We ran RPBE//rev-vdW-DF2 on the reaction Pt(CH3)3(Cp)* + H* → Pt(CH3)2(Cp)* + CH4* on Si-terminated PtSi(011) (axes b < a < c) precovered with 2.5 H per nm² (surface cell area 1.58 nm²) and found that its activation barrier with respect to the separately adsorbed reactants is 1.07 eV and its ΔΔE_TS (covered − clean, each vs. gas phase) is 0.05 eV.
When the elementary step Ti(CH₃)Cl₃* + SiCl₃* → Ti(CH₃)Cl₂* + SiCl₄* on Si/Ti-terminated Ti₅Si₃(0001) is calculated with optB88-vdW//rev-vdW-DF2 (remark: the same calculation in rev-vdW-DF2 missed its lab check; the program warned about an electronic state; the path may rise further; only an estimate, as no saddle converged), the activation barrier with respect to the separately adsorbed reactants is 3.54 eV.
We ran RPBE//rev-vdW-DF2 on the reaction Cu(C2H5)* + H* → Cu* + C2H6* on Al/Cu-terminated η2-CuAl(001) (axes b < c < a) (remark: a lower minimum lies just before the saddle) and found that its activation barrier with respect to the separately adsorbed reactants is 0.95 eV.
We ran r2SCAN+rVV10//rev-vdW-DF2 on the reaction TaBr5* + Si* → TaBr4* + SiBr* on Si-terminated TaSi2(10-12) precovered with 11.8 Si per nm² (1.53 nm² cell) (remark: the same calculation in rev-vdW-DF2 missed its lab check on clean surfaces' barriers; the surface itself rearranges) and found that its activation barrier with respect to the separately adsorbed reactants is 0.83 eV.
When the reaction Ru(hfac)* + H* → Ru* + Hhfac* on Ru(0001) (Hhfac: hexafluoroacetylacetone (enol), hfac: hexafluoroacetylacetonate) is calculated with rev-vdW-DF2 (remark: this method missed its lab check; the barrier may be far too high, as the path may not begin at the reactant's lowest pose; an earlier saddle may be higher), the activation barrier with respect to the separately adsorbed reactants is 1.42 eV.
When the elementary step SiH₄(ads) + I(ads) → SiH₃(ads) + HI(ads) on tetragonal MoSi₂(110) (Mo/Si termination) is calculated with r2SCAN+rVV10//rev-vdW-DF2 (remark: the same calculation in rev-vdW-DF2 missed its lab check), the activation barrier with respect to the separately adsorbed reactants is 1.74 eV.
When the reaction MoCp2Cl2* + Al(CH3)3* → MoCp2Cl* + Al(CH3)3Cl* on Mo(110) is calculated with r2SCAN+rVV10//rev-vdW-DF2 (remark: the same calculation in rev-vdW-DF2 missed its lab check; the barrier may be far too high, as the path may not begin at the reactant's lowest pose; only an estimate, as no saddle converged), the activation barrier with respect to the separately adsorbed reactants is 0.55 eV.
When the reaction CuCl* + Al* → AlCl* + Cu* on Al/Cu-terminated θ-CuAl2(101) is calculated with rev-vdW-DF2 (remark: this method missed its lab check), the activation barrier with respect to the separately adsorbed reactants is 0.40 eV.